Crystal  Space group  System  Functional  Remark  Result
Ti10SiGe  C2/m  -  HSE06  -  calculated electronic band gap 0.00 eV
CuS$_2$Y  P3m1, No. 156  -  r²SCAN  -  calculated E$_g$ (direct) 2.272 eV
CuPt$_3$Y$_2$ (10$\bar{1}$0) surface  P6$_3$/mmc, No. 194  4.7 Å film  HSE06  -  calculated electronic band gap 0.00 eV
Co$_4$Ga  I4/m, No. 87  -  optPBE-vdW  -  DOS within ~0.4 eV of E$_F$ 1.296 states/eV per atom; spin polarisation near the Fermi level -60.90 %; highest spin moment of any atom 1.368 μ_B
Ca$_2$PtSrY  P4/mmm, No. 123  neutral calcium vacancy (V$_{Ca}$) (site 2 of 2), 30-atom cell, from the pure elements  PET-MAD-S 1.6 (machine-learned potential)  -  ΔE$_f$ 0.80 eV
Co$_3$SiTi$_2$ (10$\bar{1}$0) surface  P6$_3$/mmc, No. 194  8.3 Å film  PBEsol  -  work function φ 4.24 eV
As$_2$In$_5$N$_2$P (11$\bar{2}$0) surface  R3m, No. 160  3.9 Å film  r²SCAN  -  surface formation energy 0.38 J/m²
BaRu2AsP  I4mm  neutral P interstitial, 25-atom cell, from the pure elements  PBEsol  -  ΔE$_f$ 0.73 eV
Co$_2$CuNi$_3$ (0001) surface  P$\bar{3}$m1, No. 164  18.2 Å film  r²SCAN  -  surface formation energy 1.90 J/m²
HfSe$_2$Te$_2$Zr  Pm, No. 6  two-dimensional crystal, 1 layer  PET-OMat-S (machine-learned potential)  doubtful: it includes the strain energy of another functional's geometry  formation energy -1.10 eV atom⁻¹
Ni$_5$Ti  -  (010) thin film, about 10 Å thick, with Au for the outermost Ni  WC  -  DOS within ~0.2 eV of E$_F$ 0.613 states/eV per atom
cubic double perovskite Ba2UZnO6  -  Os_U defect, sublattice concentration 1/4  GAM  -  total spin magnetic moment of the cell 1.997 μ_B; highest spin moment of any atom 1.292 μ_B